First-principles data

Q: What does DFT-r2SCAN give for KGdCuO3 (C2/m)?
A: The average K binding energy is 2.69 eV/atom, the volume change upon potassium uptake relative to the potassium-free structure is 35.8 %, the average open-circuit voltage (OCV) for full potassium removal is 2.69 V, the energy above the convex hull of competing phases for the host emptied of all potassium is 109 meV atom⁻¹ and the E_hull after complete K extraction is 109 meV atom⁻¹.